## Sr2Rh2GeSi in P4mm, -2% biaxial strain in the (001) plane
vdW-DF3-opt1 results
remark: doubtful
total energy per atom referenced to zero strain: 7.203 meV atom⁻¹